Calculated properties

fluorite PtAl2(110) under a thin melt-quenched Al2O3 layer, layer of 51 atoms per nm², mean of 2 samples, 148 Å² surface cell
functional: PBEsol + spin-orbit coupling + Boltzmann transport
remark: the same calculation in r2SCAN missed its lab check on pure metals; a learned potential made the layer
1 - p (0 for a specular surface): 0.873
⟨Δρ·d⟩ per surface, average over current directions, thick film: 13.48 μΩ cm nm
Δρ·d per surface, thick-film limit, I ∥ [1-10]: 14.01 μΩ cm nm
Δρ·d per surface, thick-film limit, I ∥ [001]: 12.94 μΩ cm nm